Computed values

We ran optB86b-vdW on rhombohedral Sn$_2$SeBr$_2$ [No. 166] and found that its ΔE$_f$ is -0.63 eV per atom.
When Cu5Ge [R32] is calculated with r2SCAN+rVV10, the net spin moment is 0.00 μB per atom.